Computed values

formula, symmetry, case, functional, remark, result
KNaS, "Pnma, orthorhombic", nitrogen incorporated on the sulfur sublattice (N_S), r2SCAN with HSE06 band edges, -, unpaired electrons (charge +2) 1; unpaired electrons (charge +1) 2; unpaired electrons (charge 0) 1; unpaired electrons (charge -1) 0.00
beta-gallia, -, beryllium-beryllium pair (Be_Ga–Be_Ga), DFT-r2SCAN, the host may rearrange around Be_Ga–Be_Ga(+2); the host may rearrange around Be_Ga–Be_Ga(+1), transition level above valence band (+2/+1) -0.36 eV
Ca2MgSb2, "Cmc2_1, orthorhombic", "(010) slab, top layer Ca, then Sb, from the bulk band edges", DFT-HSE06, -, electron affinity 1.93 eV
Ca2NiZn, "R3m, rhombohedral", -, r2SCAN+rVV10, -, formation energy -0.16 eV/atom
SrTi(PO4)2, "C2/m, monoclinic", "(101) slab, top layer 2 O, then 2 O and P, from the bulk band edges", DFT-HSE06, -, electron affinity 4.41 eV
InAl2As3, "Cc, monoclinic", "(010) slab, top layer InAlAs2, then As, from the bulk band edges", r2SCAN+rVV10, -, electron affinity 3.73 eV
Nb3SBr7, "P3m1, trigonal", -, r2SCAN+rVV10, -, exfoliation energy 18.0 meV/Å²; exfoliation energy 72 meV/atom; layer step in vacuum level 0.92 eV; layer thickness between outermost nuclei 3.44 Å; layer strain when freed 0.0 %
BaZn2O3, "Immm, orthorhombic", "thulium incorporated on the barium sublattice (Tm_Ba), in the growth that favours it most", r2SCAN with HSE06 band edges, -, formation energy with Fermi level at valence band top (charge +1) -0.14 eV; formation energy with Fermi level at valence band top (charge 0) 3.00 eV; formation energy with Fermi level at valence band top (charge -1) 6.72 eV
Ti2Ni2GaSb, I-42d, "(001) surface, ending in Ti over GaSb, from the bulk band edges", DFT-r2SCAN, -, ionization potential 4.51 eV
MgZnTe2, "I-42d, tetragonal", "magnesium-site vacancy (V_Mg), in the growth that favours it most", r2SCAN+rVV10 with HSE06 band edges, further charges may be stable, formation energy with Fermi level at valence band top (charge +2) 1.50 eV; formation energy with Fermi level at valence band top (charge 0) 2.16 eV; formation energy with Fermi level at valence band top (charge -1) 2.48 eV; formation energy with Fermi level at valence band top (charge -2) 3.61 eV
lanthanum nickel manganese oxide, "P2_1/c, monoclinic", "(111) slab, top layer 2 O, then 2 O and O", r2SCAN+U, -, moment within spheres of topmost atoms (Ni) 1.62 μB; moment within spheres of topmost atoms (Mn) 2.61 μB
ZnAlAsSe, "R3m, rhombohedral", nickel incorporated on the zinc sublattice (Ni_Zn), r2SCAN with HSE06 band edges, -, transition level above valence band (0/-1) 1.44 eV; transition level below conduction band (0/-1) 0.98 eV